Simulation summary

According to DFT (r2SCAN), ScZrFe4 intermetallic in F-43m has a bulk modulus of 131 GPa. According to r²SCAN+U, tungsten molybdenum oxide (WMoO4) in Pmc21 has a bulk modulus of 109 GPa. According to DFT (r2SCAN), Ga3AlAs4 in I-42m has a bulk modulus of 73 GPa. At the r²SCAN+U+rVV10 level, Zn2VO(PO4)2 in I4cm shows a bulk modulus of 76 GPa. At the r²SCAN+rVV10 level, lead tin telluride (Pb3SnTe4) in P4/mmm shows a bulk modulus of 45 GPa. According to r²SCAN+U, K4Fe3BO8 in Cc has a bulk modulus of 61 GPa. At the DFT (PBEsol) level, Co7Al6 intermetallic in I4/mmm shows a bulk modulus of 195 GPa. According to r²SCAN+U, Mo5O14 in P2/m has a bulk modulus of 45 GPa. According to DFT (r2SCAN), strontium technetium oxide (SrTcO3) in C2/m has a bulk modulus of 96 GPa. According to DFT (r2SCAN), ScCo3B2 in P6/mmm has a bulk modulus of 226 GPa. According to DFT (r2SCAN), AlWO2Cl4 in C2/m has a bulk modulus of 34 GPa. At the r²SCAN+U level, SrCu2(BO3)2 in I-42m shows a bulk modulus of 85 GPa.